| compound | space group | functional | remark | net moment [μB per atom] |
|---|---|---|---|---|
| aluminum oxyfluoride | Pmmn | r²SCAN+D4 | - | 0.00 |
| 1T'''-MoS2 | P31m | r²SCAN+rVV10 | - | 0.00 |
| PbPd₂Yb | Fm3̄m | r²SCAN+rVV10 | the magnetic order is undecided | 0.10 |
| AuBa | I4₁/amd | PBE | - | 0.00 |
| VBiPbO₅ | C2/m | r²SCAN+rVV10 | - | 0.00 |
| zirconium tetrafluoride | P2₁/c | r2SCAN | - | 0.00 |
| thorium nitride iodide | P4/nmm | r²SCAN+D4 | - | 0.00 |
| Ga₂Zr₅Si | Cmcm | r2SCAN | - | 0.00 |
| CdKPO₄ | I4̄ | r2SCAN | - | 0.00 |
| In₃U | I4/mmm | r2SCAN | - | 0.00 |
| o-RuMoP | - | r2SCAN | - | 0.00 |
| RhBa₂ | Cmcm | PBE | - | 0.00 |
| BaPbSnF6 | P4/nmm | r²SCAN+rVV10 | - | 0.00 |
| WBiO₄Cl | P4/nmm | HSE06+D3 | - | 0.00 |
| Ru2Ir2B3 | R3m | r2SCAN | - | 0.00 |
| AlFeB | Cmcm | r2SCAN | - | 0.49 |